First-principles data

When As on N's site next to Sc on Ga's site in wurtzite GaN (space group P63mc) (charge +2, spin 1, about Cs symmetry, nucleus: Ga with 4 N at 1.95 to 1.96 Å, 3.51 Å from the atom with the most spin) is calculated with DFT-HSE06 (remark: the isotropic part lacks core polarization), the principal ⁶⁹Ga hyperfine value (smallest in size) is -13.1 MHz, the principal ⁶⁹Ga hyperfine value (middle in size) is -13.2 MHz and the principal ⁶⁹Ga hyperfine value (largest in size) is -14.3 MHz.
We ran DFT-HSE06 on In on Ga's site next to interstitial O in beta-Ga2O3 (space group C2/m) (charge -1, spin 1/2, on the Ga site with 6 O at a mean 2.00 Å, about C1 symmetry, nucleus: Ga with 6 O at 1.92 to 2.13 Å, 2.68 Å from the atom with the most spin) (remark: this charge is never the stable one; the isotropic part lacks core polarization) and found that its principal ⁶⁹Ga hyperfine value (smallest in size) is -18.9 MHz, its principal ⁶⁹Ga hyperfine value (middle in size) is -19.3 MHz and its principal ⁶⁹Ga hyperfine value (largest in size) is -20.5 MHz.